Computed values

Compound, Space group, System, Functional, Remark, Result, experiment
monoclinic TiAlSrNaO5, C2, -, r²SCAN, -, ΔE_f -3.09 eV atom⁻¹, -
K2NiF5, P212121, -, r2SCAN+U, the magnetic order is undecided, net magnetization 0.00 Bohr magnetons per atom, -
tetragonal Tc2Ge, I4/mmm, -, r²SCAN, -, net magnetization 0.00 Bohr magnetons per atom, -
orthorhombic Bi2Sr2O5, Pnma, -, HSE06, -, mean atomic volume 19.2 Å³ per atom, -
tetragonal PtCs2Se16, P-4b2, -, r2SCAN+rVV10, -, ΔE_f -0.35 eV atom⁻¹, -
Pt4AsTe2, R3m, spin-orbit: if heavy, "the Boltzmann equation for a metal (r2SCAN, scaled by Ziman's formula, with PBEsol's spin-orbit correction)", -, phonon contribution to the resistivity at 77 K from Ziman's formula with the r2SCAN functional and any spin-orbit coupling (SOC) correction 5.86 uOhm cm, -
cubic NiScLiSi, F-43m, -, r²SCAN, -, rigidity modulus 82 GPa; elastic modulus 200 GPa, -
R-phase FeBiO3, -, -, "r2SCAN+U, with HSE06's ε∞", -, static ε_r 42.4, "static permittivity = 40 (300 K, at 9.4 GHz)"
trigonal Zn4SrBaP4, P-3m1, carriers: electrons, "full matrix elements in PBEsol, on HSE06's bands", -, electron mobility μ_e (full matrix elements) 65 cm²/Vs, -
orthorhombic ordered CdSb0.5As0.5, Pca2_1, -, r2SCAN+rVV10, -, mean atomic volume 26.1 Å³ per atom, -
tetragonal Tc3Hf5O, P4/mmm, -, GGA-PBEsol, -, net magnetization 0.00 Bohr magnetons per atom, -
monoclinic TiCuNa2O4, C2/m, -, "a learned potential, harmonic, on a structure that the potential relaxed and DFT didn't", -, "lowest Γ-point optical phonon frequency from a machine-learned potential (negative if imaginary) -137 cm⁻¹; highest Γ-point phonon frequency without LO-TO splitting (machine-learning potential) 643 cm⁻¹; phonon ω_min over cell-doubling q (ML potential, < 0 if imaginary) -133 cm⁻¹; MLIP minimum phonon frequency ω_min (negative if imaginary, otherwise 0) -137 cm⁻¹; maximum phonon frequency (machine-learning potential) 718 cm⁻¹", -
rhombohedral V3Ti2C5, R-3m, spin-orbit: if heavy, isotropic Eliashberg theory in r2SCAN, -, T_c (isotropic Migdal–Eliashberg) 15.9 K, -
CrRu3B8, P-6m2, -, GGA-PBEsol, -, ρ 7.16 g/cm³; energy relative to competing phases 31 meV atom⁻¹; density of states at the Fermi level 0.26 per eV per atom, -
monoclinic VThN3 (22-1) surface, C2/c, -, r²SCAN, -, surface formation energy 1.16 J/m², -
ZnPbP8, P4/nmm, temperature: 600, scattering in proportion to the density of states in r2SCAN with spin-orbit coupling, -, "Seebeck coefficient α (no doping, 600 K, 1/τ ∝ DOS) -175 μV/K", -
tetragonal SnNi2Ti2 (101) surface, P4_2/mnm, "different cut, spin-unpolarized", r²SCAN, -, surface formation energy 1.85 J/m², -
monoclinic BiPO6FI, P2_1/c, -, r2SCAN+rVV10, -, ΔE_f -1.57 eV atom⁻¹, -
monoclinic BiTl, P2_1/m, -, r²SCAN, -, "line resistivity at 8 nm linewidth and 300 K (square cross-section, r2SCAN) 52.4 uOhm cm", -
orthorhombic TiCeN2, Pnma, "double counting: following, bands: r2scan, kelvin: 600, wavelength: 5000", "r2SCAN+DMFT at 600 K with no U on the anions and no 4f levels on trivalent Ce, paramagnetic, from the conductivity under 0.5 eV", -, DMFT plasma energy from the partial conductivity sum rule with a cutoff of 0.5 eV 3.07 eV, -
tetragonal VTa2O6, P4_2/mnm, temperature: 300, "Boltzmann equation in PET-OMat, on a structure that the potential relaxed and DFT didn't", -, "relative coherence contribution to the lattice thermal conductivity at room temperature (BTE, machine-learned potential) 5.00 %; 4-phonon scattering normalised by total scattering for heat-transporting modes at room temperature (phonon Boltzmann equation, MLFF) 8.0 %; phonon mean free path at which the normalized cumulative κ_L reaches 0.5 (BTE with an MLFF, T = 300 K) 36.5 nm; MLIP lattice thermal conductivity in the a direction at room temperature from the phonon BTE 9.26 W/m·K; lattice contribution to the thermal conductivity along b at room temperature (Boltzmann transport, ML interatomic potential) 9.26 W/m·K; c-axis phonon thermal conductivity κ_ph at room temperature (Boltzmann transport equation, MLFF) 7.29 W/m·K", -
chalcopyrite CdSiAs2, -, -, r²SCAN, -, calculated minimum vertical gap between the valence and conduction bands 1.07 eV, band gap = 1.6 eV
cubic Bi2O3, Fd-3m, -, r²SCAN, -, static ε_r 14.0, Bi2O3 (P21/c): static permittivity = 40
Ge3Te2Se, P-3m1, -, r2SCAN with spin-orbit coupling, -, r2SCAN+SOC band gap 0.03 eV, -
Y3CCl3, I4132, -, r²SCAN, -, mean atomic volume 21.5 Å³ per atom, -
orthorhombic GaMgON, Pca2_1, -, r2SCANh, -, calculated band gap 3.38 eV, -
orthorhombic OsNiNb, Pnma, -, r²SCAN, -, ρ 13.40 g/cm³; energy relative to competing phases 104 meV atom⁻¹; atomization energy per atom 6.60 eV atom⁻¹; density of states at the Fermi level 0.75 per eV per atom, -
orthorhombic ZnAsP, Pna2_1, -, r2SCANh, -, calculated band gap 2.06 eV, -
Li2Lu2Y4N7, I4/mmm, -, r²SCAN, -, mean atomic volume 13.2 Å³ per atom, -
rhombohedral Al5BO5, R3, -, r²SCAN, -, ΔE_f -2.34 eV atom⁻¹, -
trigonal TiSi3C4 (11-20) surface, P3m1, -, r²SCAN, -, ionization potential (IP) 4.87 eV, -
monoclinic ordered Ta0.5Nb0.5N, Pm, -, r²SCAN, -, r.m.s. velocity on the Fermi surface 6.99 10⁵ m/s; Drude plasma frequency for E ∥ a 3.22 eV; plasma frequency for light polarized along b 3.17 eV; plasma frequency ω_p along c 3.10 eV, -